DFT results

Compound	Space group	Functional	Result
C13H14MnNO3	C2, #5	r²SCAN+rVV10	electron mass (along b) 4.5 m_e; electron mass (at 4° from the normal to the ab plane) 5.2 m_e
Bi2MgMnS4Br2	C2/m	r2SCAN	electron mass (along b) 0.23 m_e; electron mass (along c) 0.77 m_e; electron mass (along a) 2.8 m_e
C10H8O4	P-1, #2	r²SCAN+rVV10	electron mass (at 6° from a) 5.9 m_e; electron mass (at 19° from the normal to the ac plane) 11 m_e; electron mass (at 19° from c) 39 m_e
LiSH	Pmc21	r2SCAN	electron mass (along c) 0.38 m_e; electron mass (along b) 0.62 m_e; electron mass (along a) 0.86 m_e
CuAuGa2O4	P-6m2	r2SCAN	electron mass (in the ab plane) 0.56 m_e; electron mass (along c) 0.35 m_e
LiNaPo	Pnma, #62	r²SCAN+rVV10	electron mass (along a) 0.15 m_e; electron mass (along b) 0.16 m_e; electron mass (along c) 0.16 m_e
CoCa6N5	P6_3/mcm, #193	r2SCAN	electron mass (in the ab plane) 27 m_e; electron mass (along c) 23 m_e
PuAgCl6	R-3, #148	r²SCAN+rVV10	electron mass (in the ab plane) 44 m_e; electron mass (along c) 15 m_e
EuSHBr	P6_3mc, #186	r²SCAN+rVV10	electron mass (in the ab plane) 0.60 m_e; electron mass (along c) 0.88 m_e
CaGeO3 perovskite	Pnma	r2SCAN	electron mass (along a) 0.43 m_e; electron mass (along b) 0.52 m_e; electron mass (along c) 0.60 m_e
PaPuMoO6	P-31c	r2SCAN	electron mass (in the ab plane) 4.5 m_e; electron mass (along c) 2.3 m_e
Ce3Li4Se8	R-3m, #166	r²SCAN+rVV10	electron mass (in the ab plane) 31 m_e
chalcopyrite-type ZnGeP2	-	r2SCAN	electron mass (in the ab plane) 0.48 m_e; electron mass (along c) 0.32 m_e
NbScBa2S6	R-3m, #166	r2SCAN	electron mass (in the ab plane) 0.31 m_e; electron mass (along c) 0.27 m_e
MnScInSe3	Cmcm	r²SCAN+rVV10	electron mass (along c) 1.0 m_e; electron mass (along a) 1.6 m_e; electron mass (along b) 1.8 m_e
Cd2AgTlCl8	P2/m, #10	r²SCAN+rVV10	electron mass (at 6° from [10−1]) 0.54 m_e; electron mass (along b) 0.71 m_e; electron mass (at 9° from [101]) 0.79 m_e
KTl2UI6	R3	r²SCAN+U	electron mass (in the ab plane) 4.1 m_e; electron mass (along c) 1.8 m_e
ScH2Cl	R-3m	r²SCAN+rVV10	electron mass (in the ab plane) 0.99 m_e; electron mass (along c) 1.8 m_e
RhMgRbF6	Imma, #74	r2SCAN	electron mass (along a) 1.1 m_e; electron mass (along b) 37 m_e; electron mass (along c) 41 m_e
Cs2GaTiCl6	Immm	r²SCAN+U+rVV10	electron mass (along b) 18 m_e
AuRbTe2	P4/mbm, #127	r²SCAN+rVV10	electron mass (in the ab plane) 2.7 m_e; electron mass (along c) 0.24 m_e
YPSe3S	P-1	r²SCAN+rVV10	electron mass (at 19° from a) 0.56 m_e; electron mass (at 17° from the normal to the ac plane) 0.83 m_e; electron mass (at 20° from c) 2.3 m_e
Sr3BaSb2O	I4mm, #107	r²SCAN+rVV10	electron mass (in the ab plane) 0.18 m_e; electron mass (along c) 0.99 m_e
MnNa2RbS4	I-42m, #121	r²SCAN+rVV10	electron mass (in the ab plane) 2.2 m_e; electron mass (along c) 4.6 m_e
Cr3Sr5O12F	P2_1, #4	r²SCAN+U	electron mass (at 20° from a) 6.8 m_e; electron mass (at 20° from the normal to the ab plane) 7.8 m_e; electron mass (along b) 9.6 m_e
C27H26O5S	P1, #1	r²SCAN+rVV10	electron mass (along a) 1.3 m_e; electron mass (at 12° from c) 8.0 m_e; electron mass (at 11° from the normal to the ac plane) 17 m_e
monoclinic SnCsCl3	-	r²SCAN+rVV10	electron mass (at 14° from c) 0.53 m_e; electron mass (at 14° from the normal to the bc plane) 0.64 m_e; electron mass (along b) 2.6 m_e
Al(OH)2At·2H2O	C2/c, #15	r²SCAN+rVV10	electron mass (at 6° from [10−1]) 0.33 m_e; electron mass (at 26° from the normal to the ab plane) 0.36 m_e; electron mass (along b) 0.37 m_e
C10H14Cl2MnN2O2	P-1, #2	r²SCAN+rVV10	electron mass (at 8° from [111]) 3.8 m_e; electron mass (at 19° from [01−1]) 17 m_e; electron mass (at 20° from a) 39 m_e
MgCs2HF3	Immm, #71	r2SCAN	electron mass (along a) 0.48 m_e; electron mass (along b) 0.68 m_e; electron mass (along c) 1.4 m_e
Li2Sr8B22O43H2	P-1, #2	r2SCAN	electron mass (at 7° from b) 0.63 m_e; electron mass (at 7° from a) 0.97 m_e; electron mass (normal to the ab plane) 3.6 m_e
Ta2Ca4O9	Pbcn, #60	r2SCAN	electron mass (along c) 3.6 m_e; electron mass (along a) 5.3 m_e; electron mass (along b) 5.7 m_e